{"compound": "interface of Si0.3125Ge0.59375Sn0.09375 with Si1−xGex (x = 0.09375) on Ge(001)", "method": "HSE06 + SOC", "conduction band step from Si0.3125Ge0.59375Sn0.09375 to Si0.90625Ge0.09375 [eV]": -0.700, "valence band step from Si0.90625Ge0.09375 to Si0.3125Ge0.59375Sn0.09375 [eV]": 0.343, "calculated energy gap of Si0.3125Ge0.59375Sn0.09375 [eV]": 0.838, "calculated energy gap of Si0.90625Ge0.09375 [eV]": 0.481}
{"compound": "AgMg(110) on a Sc2O3(110) substrate", "method": "r2SCAN+rVV10", "film–substrate separation [Å]": 2.13}
{"compound": "Pd(111) on Mo-ended MoC(0001) (tungsten carbide structure)", "method": "r2SCAN+rVV10", "work of separation [J m-2]": 4.81, "work of adhesion (capped at twice the metal surface energy) [J m-2]": 3.78, "equilibrium contact angle [deg]": 0, "film–substrate separation [Å]": 2.23}
{"compound": "Pmc21 AlGaN2(010) [wurtzite (10-10)] on C2/c LaNbO4(110)", "method": "r2SCAN+rVV10 with HSE06 band edges", "valence band step from LaNbO4 to AlGaN2 [eV]": 1.00, "conduction band step from LaNbO4 to AlGaN2 [eV]": 0.13}
{"compound": "Li2AgSb(100) [F-43m]/CaS(100) [Fm-3m] interface", "method": "r2SCAN+rVV10 with HSE06 band edges", "valence band step from CaS to Li2AgSb [eV]": 3.26, "conduction band step from CaS to Li2AgSb [eV]": 0.53}
{"compound": "interface of InxAl1−xP (x = 0.875) with InxGa1−xP (x = 0.75) on InP(110)", "method": "HSE06 + SOC", "conduction band step from In0.875Al0.125P to In0.75Ga0.25P [eV]": -0.170, "valence band step from In0.75Ga0.25P to In0.875Al0.125P [eV]": -0.105, "calculated energy gap of In0.875Al0.125P [eV]": 1.537, "calculated energy gap of In0.75Ga0.25P [eV]": 1.262}
{"compound": "substitutional Ge on the Ga site at the Pt(311)/GaN(10-10) interface", "system": "2.02×10¹⁴ atoms/cm²", "method": "r2SCAN meta-GGA", "remark": "a lone dopant may differ; an idealized interface; this method failed its lab check on Si and Ge", "electron barrier change due to interface doping, ΦBn(doped) − ΦBn(clean) [eV]": -0.36}
{"compound": "Ag3Sb contact to 6H-SiC(0001)", "method": "r2SCAN with HSE06 band edges", "remark": "this method failed its lab check", "electron barrier height [eV]": 1.22, "hole barrier height [eV]": 1.69}